DFT results

Crystal  Case  Theory  Remark  Result
low-density amorphous InGaZnO$_{4}$ (5.53 g/cm³)  In atom (bonded to 6 O; 3.50 Å from the defect) at an O vacancy (charge 0; the missing O was bonded to 3 In and 1 Ga; nearest metals In at 1.7 Å, Ga at 1.8 Å, In at 2.4 Å, In at 2.6 Å and Zn at 3.3 Å)  LAK on r2SCAN geometries  such values missed their lab check, which had only other elements; a learned potential made the glass; the sign means little, as η is near 1  quadrupole coupling C_Q of ¹¹⁵In -203 MHz
a-In–Ga–Zn–O with cation ratio In:Ga:Zn = 5:1:6  In atom (bonded to 6 O; to 5 O without the defect; 3.45 Å from the defect) at interstitial H (charge -1; as a hydroxyl; nearest metals Zn at 2.3 Å, Zn at 2.4 Å, In at 2.7 Å, In at 2.7 Å and In at 3.1 Å)  r²SCAN  such values missed their lab check, which had only other elements; a learned potential made the glass; metals trap two of the electrons, and in HSE06 such forms are almost never as stable as charge +1; includes a lasting rearrangement of the glass  quadrupole coupling C_Q of ¹¹⁵In -331 MHz; field-gradient asymmetry η 0.58
amorphous In-Zn oxide (In:Zn = 1:3)  In atom (bonded to 6 O; 3.67 Å from the defect) at an O vacancy (charge 0; the missing O was bonded to 2 In and 2 Zn; nearest metals Zn at 1.5 Å, In at 1.9 Å, In at 2.4 Å, Zn at 2.6 Å and Zn at 3.0 Å)  HSE06 on r2SCAN geometries  such values missed their lab check, which had only other elements; a learned potential made the glass; it may ionize in a larger cell; includes a lasting rearrangement of the glass  quadrupole coupling C_Q of ¹¹⁵In 116 MHz
amorphous In-Ga oxide (In:Ga = 2:1)  In atom (bonded to 4 O at 2.03 to 2.13 Å), defect-free, quenched sample 2  r²SCAN  such values missed their lab check, which had only other elements; a learned potential made the glass  quadrupole coupling C_Q of ¹¹⁵In -199 MHz; field-gradient asymmetry η 0.46
a-In–Ga–Zn–O with cation ratio In:Ga:Zn = 2:1:2  In atom (bonded to 5 O; 3.14 Å from the defect) at an O vacancy (charge +2; the missing O was bonded to 1 In and 3 Zn; nearest metals Zn at 1.8 Å, Zn at 2.7 Å, In at 3.1 Å, Zn at 3.5 Å and Ga at 3.6 Å)  HSE06 on r2SCAN geometries  such values missed their lab check, which had only other elements; a learned potential made the glass; includes a lasting rearrangement of the glass  quadrupole coupling C_Q of ¹¹⁵In -394 MHz
a-In–Ga–Zn–O with cation ratio In:Ga:Zn = 10:1:1  In atom (bonded to 5 O; 3.67 Å from the defect) at an O vacancy holding two H (charge +2; as one H on metal and a hydroxyl; the missing O was bonded to 2 In, 1 Ga and 1 Zn; nearest metals In at 2.1 Å, Zn at 2.2 Å, In at 2.2 Å, Ga at 2.4 Å and Ga at 3.7 Å)  LAK on r2SCAN geometries  such values missed their lab check, which had only other elements; a learned potential made the glass; the sign means little, as η is near 1  quadrupole coupling C_Q of ¹¹⁵In 162 MHz
a-In–Ga–Zn–O with cation ratio In:Ga:Zn = 2:1:1  In atom (bonded to 5 O at 2.07 to 2.29 Å), quenched sample no. 5, free of defects  LAK on r2SCAN geometries  such values missed their lab check, which had only other elements; a learned potential made the glass  quadrupole coupling C_Q of ¹¹⁵In -213 MHz
In$_{2}$O$_{3}$ with an amorphous structure  In atom (bonded to 5 O; 2.54 Å from the defect) at interstitial H (charge +1; as a hydroxyl; nearest metals In at 2.5 Å, In at 2.5 Å, In at 2.7 Å, In at 2.8 Å and In at 2.9 Å)  r²SCAN  such values missed their lab check, which had only other elements; a learned potential made the glass  quadrupole coupling C_Q of ¹¹⁵In -108 MHz; field-gradient asymmetry η 0.42
a-In–Ga–Zn–O with cation ratio In:Ga:Zn = 4:1:1  In atom (bonded to 5 O; to 6 O without the defect; 2.39 Å from the defect) at an O vacancy (charge 0; the missing O was bonded to 3 In and 1 Zn; nearest metals In at 1.9 Å, In at 2.0 Å, In at 2.4 Å, Zn at 2.7 Å and Ga at 3.6 Å)  LAK on r2SCAN geometries  such values missed their lab check, which had only other elements; a learned potential made the glass; it may ionize in a larger cell  quadrupole coupling C_Q of ¹¹⁵In -351 MHz
a-In–Ga–Zn–O with cation ratio In:Ga:Zn = 4:2:3  In atom (bonded to 6 O; 3.03 Å from the defect) at interstitial H (charge +1; as a hydroxyl; nearest metals Zn at 2.4 Å, In at 2.4 Å, In at 2.7 Å, In at 2.8 Å and In at 3.0 Å)  r²SCAN  such values missed their lab check, which had only other elements; a learned potential made the glass; the sign means little, as η is near 1  quadrupole coupling C_Q of ¹¹⁵In -137 MHz; field-gradient asymmetry η 0.94
a-In–Ga–Zn–O with cation ratio In:Ga:Zn = 5:1:3  In atom (bonded to 6 O at 2.11 to 2.32 Å), quenched sample no. 2, free of defects  LAK on r2SCAN geometries  such values missed their lab check, which had only other elements; a learned potential made the glass  quadrupole coupling C_Q of ¹¹⁵In 190 MHz
amorphous In-Ga oxide (In:Ga = 1:1)  In atom (bonded to 5 O; 3.89 Å from the defect) at an O vacancy holding one H (charge +1; as H on metal; the missing O was bonded to 2 In and 1 Ga; nearest metals In at 1.8 Å, In at 2.0 Å, Ga at 2.8 Å, In at 3.6 Å and Ga at 3.7 Å)  HSE06 on r2SCAN geometries  such values missed their lab check, which had only other elements; a learned potential made the glass; includes a lasting rearrangement of the glass; the sign means little, as η is near 1  quadrupole coupling C_Q of ¹¹⁵In 224 MHz
amorphous In-Ga oxide (In:Ga = 3:1)  In atom (bonded to 5 O; to 6 O without the defect; 2.56 Å from the defect) at interstitial H (charge -1; as a hydroxyl; nearest metals In at 2.6 Å, In at 2.6 Å, In at 2.6 Å, In at 2.8 Å and In at 3.1 Å)  HSE06 on r2SCAN geometries  such values missed their lab check, which had only other elements; a learned potential made the glass; it may ionize in a larger cell; metals trap two of the electrons, and in HSE06 such forms are almost never as stable as charge +1; includes a lasting rearrangement of the glass  quadrupole coupling C_Q of ¹¹⁵In -232 MHz
amorphous In-Ga-Zn oxide (In:Ga:Zn = 3:1:2)  In atom (bonded to 6 O; 3.98 Å from the defect) at interstitial H (charge -1; as a hydroxyl; nearest metals Ga at 2.4 Å, In at 2.6 Å, Zn at 2.7 Å, In at 2.7 Å and In at 2.9 Å)  HSE06 on r2SCAN geometries  such values missed their lab check, which had only other elements; a learned potential made the glass; metals trap two of the electrons, and in HSE06 such forms are almost never as stable as charge +1; includes a lasting rearrangement of the glass  quadrupole coupling C_Q of ¹¹⁵In -148 MHz
amorphous In-Ga-Zn oxide (In:Ga:Zn = 3:1:1)  In atom (bonded to 6 O; 2.58 Å from the defect) at interstitial H (charge -1; as a hydroxyl; nearest metals In at 2.6 Å, In at 2.6 Å, In at 3.2 Å, Ga at 3.3 Å and Zn at 3.7 Å)  LAK on r2SCAN geometries  such values missed their lab check, which had only other elements; a learned potential made the glass; metals trap two of the electrons, and in HSE06 such forms are almost never as stable as charge +1  quadrupole coupling C_Q of ¹¹⁵In 300 MHz
a-In–Ga–Zn–O with cation ratio In:Ga:Zn = 1:2:1  In atom (with a share of the trapped electrons; neighbours O at 2.11, 2.13, 2.31 and 2.50 Å; nearest metal In at 2.92 Å; 2.64 Å from the defect) at interstitial H (charge -1; as a hydroxyl; nearest metals In at 2.5 Å, In at 2.6 Å, In at 2.6 Å, Ga at 2.9 Å and In at 3.0 Å)  LAK on r2SCAN geometries  such values missed their lab check, which had only other elements; a learned potential made the glass; it may ionize in a larger cell; metals trap two of the electrons, and in HSE06 such forms are almost never as stable as charge +1; includes a lasting rearrangement of the glass  quadrupole coupling C_Q of ¹¹⁵In 214 MHz; field-gradient asymmetry η 0.54
amorphous oxide of In and Zn in the atomic ratio 5:1  In atom (bonded to 6 O; 3.52 Å from the defect) at an O vacancy holding two H (charge 0; as two H on metals; the missing O was bonded to 3 In; nearest metals In at 2.0 Å, In at 2.1 Å, In at 2.3 Å, In at 2.8 Å and In at 3.3 Å)  LAK on r2SCAN geometries  such values missed their lab check, which had only other elements; a learned potential made the glass; the sign means little, as η is near 1  quadrupole coupling C_Q of ¹¹⁵In -198 MHz
a-In–Ga–Zn–O with cation ratio In:Ga:Zn = 2:2:1  In atom (bonded to 5 O and 1 H; to 5 O without the defect; 1.83 Å from the defect) at interstitial H (charge -1; as H on metal; nearest metals Zn at 1.8 Å, In at 1.8 Å, Ga at 2.5 Å, Ga at 3.1 Å and In at 3.2 Å)  LAK on r2SCAN geometries  such values missed their lab check, which had only other elements; a learned potential made the glass; usually not the lowest form at this charge  quadrupole coupling C_Q of ¹¹⁵In 236 MHz
amorphous In-Ga oxide (In:Ga = 1:2)  In atom (bonded to 6 O at 2.17 to 2.26 Å), defect-free, quenched sample 2  r2SCAN with semicore states  such values missed their lab check, which had only other elements; a learned potential made the glass  quadrupole coupling C_Q of ¹¹⁵In 154 MHz
amorphous oxide of In and Zn in the atomic ratio 2:1  In atom (bonded to 6 O; 3.41 Å from the defect) at an O vacancy (charge +2; the missing O was bonded to 4 In; nearest metals In at 2.0 Å, In at 2.1 Å, In at 2.3 Å, In at 2.6 Å and In at 3.4 Å)  LAK on r2SCAN geometries  such values missed their lab check, which had only other elements; a learned potential made the glass  quadrupole coupling C_Q of ¹¹⁵In 205 MHz
amorphous oxide of In and Zn in the atomic ratio 1:1  In atom (bonded to 5 O at 2.05 to 2.23 Å), quenched sample no. 4, free of defects  HSE06 on r2SCAN geometries  such values missed their lab check, which had only other elements; a learned potential made the glass  quadrupole coupling C_Q of ¹¹⁵In 426 MHz